Simulation summary

RuRh (space group C2, monoclinic), external pressure of 8 GPa | DFT-PBEsol | density of states within about 0.2 eV of the Fermi level: 0.908 states/eV per atom
MoAl (space group Cmmm, orthorhombic), +4.5% [100] uniaxial strain | DFT-PBEsol (remark: without LO-TO splitting) | highest zone-center phonon: 355 cm-1